Formula, Space group, Case, Functional, Remark, Result
orthorhombic Ba₂OI₂, Ibam, "Cl(O) defect, substitution level 1/10", r²SCAN, -, cell length a 7.581 angstrom; lattice constant b 14.04 angstrom; c 6.941 angstrom; average distance from the impurity site to the 4 nearest atoms 2.974 angstrom; lattice volume change on a per-atom basis 1.189 %
orthorhombic Ti₂Ni₂SiGe, Pmn2₁, -, LDA, -, enthalpy of formation -0.8 eV per atom
tetragonal GaAlP₂, P-4m2, "V(P) (q = 0) defect, periodic cell with 32 atoms", PBEsol+D3(BJ), doubtful, net spin magnetization integrated over the cell 0.347 μ_B; largest single-site spin moment (m_max) 0.034 μ_B
rhombohedral InAlPSb, R3m, "(11-20) face, 4.3-Å-thick slab", r²SCAN, -, EA 3.6 eV
rhombohedral Hf₂Zr₂C₃N, R-3m, "V(C) (q = 0) defect (next to 3 Hf and 3 Zr), vs. pure elements, 32 atoms/cell", r²SCAN, -, E_f 2.4 eV
monoclinic Sc₃AlInN₅, Cm, -, HSEsol, -, computed widest gap in the density of states around E_F 2.300 eV; computed E_LUMO − E_HOMO 2.300 eV
rhombohedral LaYI₆, R3, -, LDA, -, orientationally averaged effective hole mass (harmonic average) 0.615 mₑ; enthalpy of mixing ΔH_mix from the R-3 end members YI₃ and LaI₃ 1.057 meV atom⁻¹; G_H 5.91 GPa; isotropic Young's modulus in the Voigt–Reuss–Hill (VRH) scheme 15.13 GPa; largest normal-mode wavenumber at the simulation cell's Brillouin-zone center 181.6 cm-1; Poisson's ratio (Hill) 0.279
trigonal TiSnS₄, P-3m1, "V(Sn) (q = 0) defect, periodic cell with 24 atoms", PBE+D3(BJ), -, average displacement of first-nearest-neighbor atoms away from the defect site -0.280 angstrom; max. displacement of host atoms 1.751 angstrom